clean Co(0001) surface, surface Co atom (bonded to 9 Co, and to 2 F of the adsorbate; 0.2 Å above the adsorbate-free surface's top heavy atom) beside reacted NF3 (split into N (on Co) and 3 × F (on Co)), surface coverage 1.19 nm⁻²
functional: r²SCAN ΔSCF on r²SCAN+rVV10 geometries
remark: its lab check passed, but had no case like this; other products may be lower; about the mean of a spin-split line
ΔBE(Co 2p3/2) vs. the substrate peak: -0.13 eV
initial-state contribution to the Co 2p3/2 core-level shift relative to the substrate peak: -0.17 eV
relaxation contribution to the Co 2p3/2 chemical shift with respect to the substrate peak: 0.04 eV